Relaxed structures from a DFT study of a free-standing 1.13 nm thick (111) film of Pt (Fm-3m); 5 atomic layers, with 7.5 N atoms/nm² adsorbed in an ordered layer on the top face

They can include metastable forms, forms that only their symmetry keeps from distorting, and reference structures, such as a clean host or a free molecule. Many lattices were held, and may come from another functional.

A film (1 N and 10 Pt atoms), relaxed in PBEsol:
11
Lattice="4.1548 2.3988 0 -1.3849 2.3988 0 0 0 24" pbc="T T F"
Pt 0.046 3.222 7.468
Pt 2.806 3.215 7.455
Pt -1.33 2.389 9.727
Pt 1.441 2.387 9.752
Pt 0.059 1.561 12.001
Pt 1.435 3.957 11.989
Pt 2.818 3.143 14.221
Pt 0.048 3.143 14.317
Pt 2.802 4.727 16.561
Pt 1.378 2.304 16.655
N 1.477 3.961 17.729

A film (1 N and 10 Pt atoms), relaxed in PBEsol:
11
Lattice="4.1548 2.3988 0 -1.3849 2.3988 0 0 0 24" pbc="T T F"
Pt 1.346 0.803 7.446
Pt 2.738 3.206 7.446
Pt 1.319 2.387 9.717
Pt 4.086 2.385 9.727
Pt -0.103 1.565 11.965
Pt 2.681 1.574 11.982
Pt 1.325 0.791 14.187
Pt 2.688 3.177 14.293
Pt 0.119 0.095 16.513
Pt 1.551 2.521 16.714
N 1.396 0.832 17.747
